- SrS$_{4}$ in #10: MACE-MPA-0 (machine-learned potential) (remark: doubtful) V/N 26.0 A^3/atom
- Zn$_{2}$CdBeSe$_{4}$ in #160: MACE-MPA-0 (machine-learned potential) formation energy per atom -0.66 eV atom⁻¹
- Zn$_{5}$HgS$_{6}$ in #156: r²SCAN+rVV10 (remark: doubtful: it includes the strain energy of another functional's geometry) formation energy per atom -0.86 eV atom⁻¹
- ZnMg$_{2}$I$_{6}$ in #12: vdW-DF3-opt1 (remark: doubtful: it includes the strain energy of another functional's geometry) formation energy per atom -1.20 eV atom⁻¹
- IrAlLi$_{2}$O$_{4}$ in #10: DFT-LDA wavenumber of the lowest-lying optical phonon at the Brillouin zone centre (negative if imaginary) 173.7 cm^-1
- Sc3InS6 in R3: MACE-MPA-0 (machine-learned potential) (remark: without LO-TO splitting) highest Γ-point phonon frequency 324 cm^-1
- MoPt2Au2 in P-3m1, +1% uniaxial strain along [1-100]: r²SCAN avg. transverse strain ε$_{T}$ -0.420 %
- Cr6AlSi in P4/mmm: PET-OMat-S (machine-learned potential) V/N 12.5 A^3/atom
- BSi2As in I-42d, at 4.5 GPa: GGA-PBEsol wavenumber of the lowest-lying optical phonon at the Brillouin zone centre (negative if imaginary) 140.5 cm^-1
- La4O in Pm-3m, -1.6% biaxial strain in the (110) plane: HISS (remark: without LO-TO splitting) highest Γ-point phonon frequency 253 cm^-1
- ScMg$_{4}$Sr in #216, +2.4% axial strain along [110] at fixed cross-section: r²SCAN+D3(BJ) electronic density of states near the Fermi level (within about 0.2 eV) 0.743 states/eV per atom, strain-induced change in total energy 3.292 meV/atom, axial stress under uniaxial loading (tensile positive) 1.612 GPa
- MnCuYGe$_{2}$ in #119, uniaxial strain ε = -1.5% along [110]: PBEsol+DMFT highest long-lived on-site d-electron moment in the paramagnetic (PM) phase 3.094 μ_B, maximum instantaneous local moment of a d shell 3.330 μ_B
- VNi2Ag in P4/mmm: r²SCAN mass density 8.991 g/cm3, average nearest-neighbor distance 2.531 Å, lattice parameter a 2.658 Å, c lattice constant 7.218 Å, average distance from the Ni site to its 12 nearest neighbors 2.625 Å
- ordered Ga$_{0.2}$Al$_{0.8}$N in #82: PET-MAD-S 1.6 (machine-learned potential) bulk modulus K 194 GPa
- IrCa$_{2}$H$_{5}$ in #107: HSE wavenumber of the lowest-lying optical phonon at the Brillouin zone centre (negative if imaginary) 150.9 cm^-1
- AlRu$_{2}$Nb in #225, +1.6% axial strain along [001] at fixed cross-section: HSE wavenumber of the lowest-lying optical phonon at the Brillouin zone centre (negative if imaginary) 200.2 cm^-1
- Al$_{2}$Mn$_{2}$Ge in #164: MACE-MPA-0 (machine-learned potential) wavenumber of the lowest-lying optical phonon at the Brillouin zone centre (negative if imaginary) 100.1 cm^-1
- Mg2BeHgZn2Te6 in C2: HSE12s direction-averaged hole mass m$_{h}$ (harmonic mean) 0.345 m₀, Hill shear modulus 20.28 GPa, Young's modulus (Voigt–Reuss–Hill average) 52.85 GPa, Γ-point frequency of the computational cell's topmost phonon branch 430.6 cm^-1, E$_{mix}$ (ref. MgHgZnTe$_{3}$ and MgBeZnTe$_{3}$, both Imm2) -7.213 meV/atom, ν$_{H}$ 0.303
- BaSbAs in Amm2: r²SCAN+SOC formation energy per atom -0.95 eV atom⁻¹
- AlIn$_{4}$N$_{3}$Sb$_{2}$ in #44: PET-OMat-S (machine-learned potential) V/N 21.5 A^3/atom
- ZrZn$_{2}$O$_{4}$ in #74: r²SCAN m$_{e}$* 0.36 m₀
- Cs2AsBr5 in I4mm: PET-OMat-S (machine-learned potential) elastic stiffness constant C$_{44}$ 4.55 GPa, ν$_{H}$ 0.268, longitudinal acoustic velocity (polycrystalline average) 1.903 km/s, speed of sound (shear waves, polycrystal) 1.071 km/s, Θ$_{D}$ (elastic) 101.2 K
- Na2GaAlO4 in I-4: GGA-PBEsol (remark: doubtful) direction-averaged hole mass m$_{h}$ (harmonic mean) 2.860 m₀
- SnGeSi8 in R3m: PET-MAD-S 1.6 (machine-learned potential) (remark: without LO-TO splitting) highest Γ-point phonon frequency 500 cm^-1